Calculated properties

InAl3O6 [Pna21], (010) surface; r2SCAN meta-GGA; surface energy σ 1.65 J m⁻²
NiAs-type NbS [P63/mmc]; RPA on RPBE's orbitals, for r2SCAN's lowest face; surface energy in the random phase approximation 1.01 J m⁻²
rutile VO2 [P4_2/mnm, tetragonal], NSP calculation; r2SCAN meta-GGA; crystal density 4.78 g/cm³; E_coh per atom 6.00 eV per atom; electronic DOS g(EF) 0.847 per eV per atom; vs experimental value: VO2 (C4 (rutile type), P42/mnm): density 4.65 g/cm³; VO2 (P21/c): cohesive energy 5.96 eV per atom (heats of formation)
Li2MgO2 [P-3m1, trigonal]; r2SCAN meta-GGA; incompressibility 117 GPa
CeNbO4 [I4_1/amd, tetragonal]; r2SCAN meta-GGA (remark: the magnetic order is undecided); largest atomic magnetic moment 0.94 μB; saturation magnetic polarisation Js 0.12 T; energetic preference for ferromagnetism over the lowest-lying alternative ordering 0.0 meV per magnetic atom
Li3TaO4 [Pmn2_1, orthorhombic]; r2SCAN meta-GGA; incompressibility 64 GPa
LuCuI4 [Pc, monoclinic]; HSE06 hybrid DFT; calculated E_gap 3.86 eV
Be11PtSe12 [Pmna], (301) surface; r2SCAN meta-GGA (remark: perhaps lowered by a distortion); surface energy σ 0.31 J m⁻²
Ba4Y2Cu5FeO14 [Cmmm, orthorhombic]; r2SCAN meta-GGA; average volume per atom 13.3 Å³/atom
Pb2MgTeO6 [R3, rhombohedral]; HSE06 hybrid DFT; calculated E_gap 3.97 eV
YTe3 [Cmcm, orthorhombic]; r2SCAN+D4; magnetic moment per atom 0.00 μB per atom
BaTiO3 [P6_3/mmc, hexagonal]; r2SCAN meta-GGA; crystal density 5.70 g/cm³; energy above the convex hull of competing phases 32 meV/atom; E_coh per atom 6.41 eV per atom; vs experimental value: BaTiO3 (tetragonal, P4mm): density 6000 kg/m³
Mg3Zn5Pt4O16 [P2, monoclinic], (001)-oriented surface; r2SCAN meta-GGA; surface energy σ 1.59 J m⁻²
Sc6Os6AuGa16 [Fm-3m]; r2SCAN meta-GGA; average volume per atom 16.7 Å³/atom
KTlHg2S4 [I222]; r2SCAN+rVV10; rigidity modulus 12 GPa; modulus of elasticity 32 GPa
Zn2SiO4 [I-42d, tetragonal]; r2SCAN+rVV10; enthalpy of formation -2.28 eV per atom; vs experimental value: Zn2SiO4 (R-3): formation enthalpy -1636.7 kJ/mol (298 K)